A neutral sulfur vacancy (site 1 of 4) in GeSb2S4 [R3m] (relative to the pure elements, supercell of 28 atoms) was studied in DFT (r2SCAN) (remark: doubtful: it includes the strain energy of another functional's geometry), where its E_form equals 1.55 eV. Within hybrid DFT (HSE06), the (101) surface of Ti2WGe2 [P4/mbm] (12.3 Å film) (remark: doubtful: it includes the strain energy of another functional's geometry) is found to have a surface energy per unit area of 2.30 J/m2.